DFT results

Crystal & Space group & System & Theory & Remark & Overall reaction energy, normalized per atom removed [eV] \\
\hline
AlF₃ bulk & R-3c & etch reaction AlF3(s) + 2 CF3COOH(g) → AlF(CF3COO)2(g) + 2 HF(g) & ωB97M-V//r²SCAN+rVV10 & only r2SCAN+rVV10 has a lab check's verdict & 3.20 \\
fluorinated monoclinic HfO₂(1̄11) surface at a F coverage of 18.3 nm⁻² & - & reaction Hf* + 4 F* + 4 SiBr4(g) → Hf vacancy + HfBr4(g) + 4 SiFBr3(g) at a top Hf atom (originally bonded to 6 F; already out on the surface, 6.3 Å from its lattice site), in a rebuilt form of the surface, 1.31 nm² cell & ωB97M-V//r²SCAN+rVV10 & r2SCAN+rVV10 missed its lab check on which materials etch; the surface has many rebuilt forms, and lower ones may exist; the surface is metastable, as it has a lower form & 1.22 \\
bulk GaF3 & R-3c & etch reaction GaF3(s) + 2 CF3COOH(g) → GaF(CF3COO)2(g) + 2 HF(g) & r²SCAN+rVV10 & - & 2.49 \\